crystal, system, functional, remark, defect segregation energy with respect to bulk TiSi2 (negative = bound) [eV]
diffusion of the pair of substitutional Cl and a vacancy on Si sites along the (011) twin boundary in C54 TiSi2, with a the shortest axis and c the longest, PBEsol, not checked against measurements, -1.01
diffusion of the pair of substitutional B and a vacancy on Si sites along the coincidence interface of C54 TiSi2(001) with Si-terminated 3C-SiC(111), "matched at 3:7 surface cells, rotated by 10.7°, SiC strained by 1.6% and 1%, with a the shortest axis and c the longest", r2SCAN, this method missed its lab check; an idealized interface, -2.88
diffusion of the interstitial N along the coincidence interface of C54 TiSi2(001) with N-terminated wurtzite AlN(000-1), "matched at 4:9 surface cells, rotated by 0.1°, AlN strained by 2.5% and 1.9%, with a the shortest axis and c the longest", r2SCAN, this method missed its lab check; an idealized interface, -2.16